DFT results

antiparallel bilayer of H-WTe2 on SnS2 sliding from AbC AcA to AbC BaB stacking, sites lettered from the bottom, anions in capitals, strained to a common lattice | optB86b-vdW (remark: not checked against measurements; rough, as the gap is nearly or fully closed) | electrostatic potential step change (top − bottom, in vacuum) 62.1 mV | switchable 2D polarization (half the absolute change in out-of-plane dipole moment per unit area) 0.275 pC/m